Simulation summary

[PET-OMAD-S (machine-learned potential)] pyrite-type NiS2 (space group Pa-3): shear modulus (Hill average) = 45.56 GPa, Young's modulus (Hill average) = 120.0 GPa, elastic constant C11 = 162.7 GPa, elastic constant C12 = 82.58 GPa, elastic constant C44 = 49.65 GPa, Poisson's ratio (Hill average) = 0.317
[PET-OMat-S (machine-learned potential)] GeC (space group R-3m): volume = 12.6 Å³/atom
[PBEsol] CaIrAg (space group Imma): longitudinal speed of sound in a polycrystal = 4.255 km/s, transverse speed of sound in a polycrystal = 2.156 km/s, elastic Debye temperature = 270.2 K
[r2SCAN] CsAlS2 (space group C2/c) (remark: without LO-TO splitting): top optical phonon = 526 cm-1
[PET-MAD-S 1.6+D3(BJ) (machine-learned potential)] Sr2PtSe (space group P4/mmm): lowest optical phonon at the zone centre (negative if imaginary) = 43.45 cm⁻¹
[PET-MAD-S 1.6 (machine-learned potential)] ordered TiS1.75Te0.25 (space group R3m): energy of formation = -1.43 eV/atom
[r2SCAN] SrYRu2Ge2 (space group P4mm): resistivity times mean free path, ρλ (along c) = 26.49 10⁻¹⁶ Ω m²
[rev-vdW-DF2] HgSbAs (space group P3m1): elastic Debye temperature = 142.4 K
[SevenNet-0 (machine-learned potential)] Rb2CsIrO6 (space group Fm-3m): energy of formation = -0.91 eV/atom
[PBEsol] V3Cr2W7 (space group Immm): density of states within about 0.4 eV of the Fermi level = 0.511 states/eV per atom, shear modulus (Hill average) = 124.2 GPa, Young's modulus (Hill average) = 325.7 GPa, highest zone-centre vibration of the computed cell = 321.4 cm⁻¹, energy of mixing from VW3 and VCr3 in the Fm-3m structure = 35.36 meV/atom, Poisson's ratio (Hill average) = 0.311
[PBEsol] Er2SbSe (space group R-3m): density of states within about 0.2 eV of the Fermi level = 3.862 states/eV per atom, mean Fermi velocity = 0.408 10⁵ m/s, spin polarisation near the Fermi level = -96.77 %, largest spin moment on one atom = 2.495 μB
[HISS+SOC] Ca2SnTe3 (space group Immm), -1% uniaxial strain along [010]: computed band gap = 1.55 eV